Compound; Symmetry; System; Functional; Remark; Result
C-type Sc₂O₃; -; chromium-for-scandium substitution, 8a site, 6-fold coordinated by O, average neighbour distance 2.12 Å, at the chemical potentials giving the lowest formation energy, μ_Cr = -4.54 eV and μ_Sc = -8.01 eV referenced to the elements; r²SCAN with HSE06 band edges; not checked against measurements; "formation energy with Fermi level at valence band top (charge +3) -2.91 eV; formation energy with Fermi level at valence band top (charge +2) -2.43 eV; formation energy with Fermi level at valence band top (charge +1) -1.45 eV; formation energy with Fermi level at valence band top (charge 0) 0.29 eV; formation energy with Fermi level at valence band top (charge -1) 5.26 eV; formation energy with Fermi level in mid gap 0.29 eV"
monoclinic ordered Sc₀.₁₂₅Al₀.₈₇₅N; Cm; carbon-for-nitrogen substitution, at the 4b lattice site of an ordered alloy, with 3 aluminum and 1 scandium neighbours averaging 1.91 Å from the site, grown to favour this defect most, with carbon at a chemical potential of 0 eV and nitrogen at -2.67 eV, taking the pure elements as zero; r²SCAN with HSE06 band edges; "the host itself is unstable; the chemical potentials are unsure; an unsure finite-size correction; not checked against measurements"; "formation energy with Fermi level at valence band top (charge +4) -1.11 eV; formation energy with Fermi level at valence band top (charge +3) -0.54 eV"
2H-WSe₂; -; manganese-for-tungsten substitution, best-case growth conditions for incorporation, μ_Mn = -1.79 eV and μ_W = -1.45 eV with the elemental standard states as zero; r²SCAN+rVV10 with HSE06 band edges; not checked against measurements; "formation energy with Fermi level at valence band top (charge 0) 1.72 eV; formation energy with Fermi level at valence band top (charge -1) 2.63 eV; formation energy with Fermi level at valence band top (charge -2) 4.06 eV; formation energy with Fermi level in mid gap 1.72 eV"
B-Ta₂O₅; -; carbon-for-oxygen substitution, site 8f, 2 × Ta, mean distance 1.92 Å, growth optimized for incorporation, Δμ(C) = 0 eV, Δμ(O) = -3.78 eV vs. elemental references; r²SCAN with HSE06 band edges; not checked against measurements; "formation energy with Fermi level at valence band top (charge +4) -8.24 eV; formation energy with Fermi level at valence band top (charge +3) -5.02 eV; formation energy with Fermi level at valence band top (charge +2) -2.34 eV; formation energy with Fermi level at valence band top (charge +1) 0.90 eV; formation energy with Fermi level at valence band top (charge -1) 7.48 eV; formation energy with Fermi level at valence band top (charge -2) 10.63 eV"
triclinic ordered Hf₀.₅Zr₀.₅O₂; P-1; tantalum-for-zirconium substitution, atomically ordered alloy, growth limit most favourable to defect formation, tantalum and zirconium chemical potentials of -0.09 and -2.66 eV, respectively, measured from the elements; r²SCAN with HSE06 band edges; not checked against measurements; "formation energy with Fermi level at valence band top (charge +1) -3.87 eV; formation energy with Fermi level at valence band top (charge 0) 0.66 eV; formation energy with Fermi level at valence band top (charge -1) 5.62 eV; formation energy with Fermi level in mid gap -1.18 eV"
InAl7N8; Cm; Sn on In's site, an ordered alloy, with chemical potentials relative to the elements of 0 eV for Sn and 0 eV for In; r²SCAN with HSE06 band edges; not checked against measurements; "formation energy with Fermi level at valence band top (charge +1) -2.21 eV; formation energy with Fermi level at valence band top (charge -1) 6.73 eV; formation energy with Fermi level in mid gap 0.06 eV"
cubic diamond (C); -; substitutional molybdenum, Δμi = 0 for all elements, relative to the elemental phases; HSE06; "not converged with the cell's size; a hybrid suits this metal reservoir poorly; not checked against measurements"; formation energy with Fermi level at valence band top (charge -1) 16.06 eV
ferroelectric orthorhombic HfO₂; -; fluorine-for-oxygen substitution, 4a Wyckoff site, 3 Hf + 1 O neighbours at a mean 2.21 Å, growth conditions most favourable to the defect, Δμ_F = -5.08 eV, Δμ_O = -5.64 eV; r²SCAN with HSE06 band edges + a polaron self-interaction correction; not checked against measurements; formation energy with Fermi level at valence band top (charge 0) 1.14 eV
alpha-GeTe; -; sulfur-for-tellurium substitution, best-case growth conditions for incorporation, μ_S = -0.6 eV and μ_Te = -0.08 eV with the elemental standard states as zero; r²SCAN+rVV10 with HSE06 band edges; not checked against measurements; "formation energy with Fermi level at valence band top (charge 0) 0.37 eV; formation energy with Fermi level at valence band top (charge -2) 2.37 eV; formation energy with Fermi level in mid gap 0.37 eV"
rhombohedral Sb2Te3; R-3m; P on Sb's site, in the growth that favours it most, with chemical potentials relative to the elements of 0 eV for P and -0.33 eV for Sb; r²SCAN+rVV10 with HSE06 band edges; "an unsure finite-size correction; not checked against measurements"; "formation energy with Fermi level at valence band top (charge 0) 0.61 eV; formation energy with Fermi level in mid gap 0.61 eV"
2H-MoSe₂; -; titanium-for-molybdenum substitution, best-case growth conditions for incorporation, μ_Ti = -3.93 eV and μ_Mo = -2.27 eV with the elemental standard states as zero; r²SCAN+rVV10 with HSE06 band edges; not checked against measurements; "formation energy with Fermi level at valence band top (charge -1) 1.44 eV; formation energy with Fermi level at valence band top (charge -2) 2.19 eV; formation energy with Fermi level in mid gap 0.74 eV"
wurtzite AlN; P6₃mc; carbon interstitial, Δμi = 0 for all elements, relative to the elemental phases; HSE06; "a lower state may be missing; not checked against measurements"; "formation energy with Fermi level at valence band top (charge -1) 10.55 eV; formation energy with Fermi level at valence band top (charge -2) 14.82 eV"
cassiterite (SnO₂); -; gadolinium-for-tin substitution, best-case growth conditions for incorporation, μ_Gd = -8.25 eV and μ_Sn = -3.41 eV with the elemental standard states as zero; r²SCAN with HSE06 band edges + a polaron self-interaction correction; "the guest's 4f shell is frozen; not checked against measurements"; formation energy with Fermi level at valence band top (charge 0) 3.29 eV
zinc-blende InSb; F-43m; Cr on In's site, in the growth that favours it most, with chemical potentials relative to the elements of -0.3 eV for Cr and -0.41 eV for In; r²SCAN+rVV10 with HSE06 band edges; "an unsure finite-size correction; a lower state may be missing; the defect may not keep this charge in a larger cell; not checked against measurements"; formation energy with Fermi level at valence band top (charge +1) 1.75 eV
cubic MgO; Fm-3m; arsenic interstitial, best-case growth conditions for incorporation, μ_As = 0 eV with the elemental standard state as zero; r²SCAN with HSE06 band edges; "a lower state may be missing; an unsure finite-size correction; the guest may have taken a host atom's site; not checked against measurements"; formation energy with Fermi level at valence band top (charge +5) 1.33 eV
corundum-type Ga₂O₃; -; bromine-for-oxygen substitution, best-case growth conditions for incorporation, μ_Br = -1.25 eV and μ_O = -3.34 eV with the elemental standard states as zero; r²SCAN with HSE06 band edges + a hydrogenic model with r²SCAN's band mass; "not converged with the cell's size; not checked against measurements"; formation energy with Fermi level at valence band top (charge 0) 5.48 eV
β-MoSi₂; -; phosphorus-for-silicon substitution, best-case growth conditions for incorporation, μ_P = -0.27 eV and μ_Si = -0.09 eV with the elemental standard states as zero; r²SCAN with HSE06 band edges + a hydrogenic model with r²SCAN's band mass; "an unsure finite-size correction; not checked against measurements"; formation energy with Fermi level at valence band top (charge 0) 1.38 eV
monoclinic YAl₃N₄; Cm; gallium-for-yttrium substitution, atomically ordered alloy, growth limit most favourable to defect formation, gallium and yttrium chemical potentials of 0 and -2.62 eV, respectively, measured from the elements; r²SCAN with HSE06 band edges; "the host itself is unstable; the chemical potentials are unsure; not checked against measurements"; "formation energy with Fermi level at valence band top (charge +2) -2.62 eV; formation energy with Fermi level at valence band top (charge 0) -2.12 eV; formation energy with Fermi level in mid gap -2.12 eV"
tetragonal BaTiO₃; P4mm; boron interstitial, best-case growth conditions for incorporation, μ_B = -0.6 eV with the elemental standard state as zero; r²SCAN with HSE06 band edges + a hydrogenic model with r²SCAN's band mass; "the perfect host is probably unstable at 0 K; a lower state may be missing; not checked against measurements"; "formation energy with Fermi level at valence band top (charge +2) -3.37 eV; formation energy with Fermi level at valence band top (charge +1) -0.07 eV; formation energy with Fermi level at valence band top (charge 0) 3.24 eV"
alpha-Al₂O₃; R-3c; nickel interstitial, Δμi = 0 for all elements, relative to the elemental phases; HSE06; "a lower state may be missing; a hybrid suits this metal reservoir poorly; not checked against measurements"; formation energy with Fermi level at valence band top (charge -2) 21.96 eV
cubic GaAs; -; sodium interstitial, best-case growth conditions for incorporation, μ_Na = -0.61 eV with the elemental standard state as zero; r²SCAN with HSE06 band edges; "a lower state may be missing; not checked against measurements"; "formation energy with Fermi level at valence band top (charge +1) 0.55 eV; formation energy with Fermi level in mid gap 1.23 eV"
GeAsSe; Pnna; I on Se's site, in the growth that favours it most, with chemical potentials relative to the elements of -1.06 eV for I and -0.5 eV for Se; r²SCAN+rVV10 with HSE06 band edges; not checked against measurements; "formation energy with Fermi level at valence band top (charge +1) 0.45 eV; formation energy with Fermi level at valence band top (charge 0) 2.08 eV; formation energy with Fermi level at valence band top (charge -1) 3.57 eV; formation energy with Fermi level in mid gap 1.59 eV"
alpha-AlF₃; -; tantalum interstitial, best-case growth conditions for incorporation, μ_Ta = 0 eV with the elemental standard state as zero; r²SCAN with HSE06 band edges; "a lower state may be missing; an unsure finite-size correction; not checked against measurements"; "formation energy with Fermi level at valence band top (charge +5) -15.22 eV; formation energy with Fermi level at valence band top (charge +4) -12.73 eV; formation energy with Fermi level at valence band top (charge +3) -9.55 eV; formation energy with Fermi level at valence band top (charge +2) -4.74 eV; formation energy with Fermi level at valence band top (charge -3) 39.41 eV; formation energy with Fermi level in mid gap 5.78 eV"
3C-SiC; F-43m; cobalt interstitial, best-case growth conditions for incorporation, μ_Co = -0.4 eV with the elemental standard state as zero; r²SCAN with HSE06 band edges; "a lower state may be missing; not checked against measurements"; "formation energy with Fermi level at valence band top (charge +2) 3.25 eV; formation energy with Fermi level at valence band top (charge +1) 3.61 eV; formation energy with Fermi level at valence band top (charge 0) 5.02 eV; formation energy with Fermi level at valence band top (charge -1) 6.81 eV; formation energy with Fermi level in mid gap 4.73 eV"